* 2H-MoS2 (P63/mmc) with N on 1.56% of the S sites (5.8×10²⁰ cm⁻³), bulk layered crystal, periodic array of neutral dopants, at the undoped r2SCAN+rVV10 lattice, no spin-orbit coupling: LAK on r²SCAN+rVV10 geometries (remark: the same calculation in HSE06 missed its lab check) optical effective mass along c of the undoped host in the rigid-band approximation at the same hole concentration 1.05 m_0, conductivity effective mass perpendicular to c for the undoped host with rigid bands at the same hole concentration 0.759 m_0
* theta-Al2O3, V_{O}-H_{i} complex, charge 0, spin 1/2, on the O site with 3 Al at a mean 1.79 Å, about Cs symmetry, nucleus: Al with 1 H at 1.72 Å and 5 O at 1.85 to 2.01 Å, 3.37 Å from the atom with the most spin: PBEsol on HSE06 geometries (remark: this charge is never the stable one; the isotropic part lacks core polarization) ²⁷Al Fermi contact coupling A_iso 260 MHz, ²⁷Al dipolar hyperfine coupling b (A_∥ = a_iso + 2b) 13.7 MHz